Simulation summary

LDA (VWN) gives L10 NiPd [P4/mmm] a magnetic moment of 0.51 μB/atom.
HSE gives a F$_{i}^{0}$ center in F$_{6}$K$_{2}$Ti [P-3m1] (calculated in a cell of 27 atoms) a calculated widest gap near the Fermi level of 4.274 eV, a calculated gap between filled and empty levels of 1.961 eV, a net spin moment of the cell of 1 μB and a largest spin moment on one atom of 0.467 μB.
PBE+D3(BJ) gives the (11-20) surface of CdZnSSe [R3m] (4.1 Å film) a surface energy of 0.46 J/m2.
LDA gives a Si$_{Se}^{0}$ center in HfSeSi [P4/nmm] ((001) biaxial strain ε = -1%, 24-atom cell, relative to the pure elements) a formation energy of 2.28 eV.
PET-OMat-S (machine-learned potential) gives TiNiSi [F-43m] (remark: without LO-TO splitting) a highest zone-center phonon of 334 cm-1.
HSE06+D3(BJ) predicts that Sb substituting for S in Cd2STe [P3m1] (under +3% of biaxial strain in the (0001) plane (on the ordered crystal's own axes), 16.7% Sb) (remark: doubtful) has a net spin moment of the cell of 0.499 μB and a largest spin moment on one atom of 0.061 μB.
HSE06@PBE predicts that a sheet of WMoS3Se [Cm] (1 layer) (remark: doubtful) has an ionization potential of 6.03 eV.
r²SCAN+D3(BJ) gives Mo$_{2}$SSe$_{3}$ [P2/m] a calculated band gap of 0.90 eV.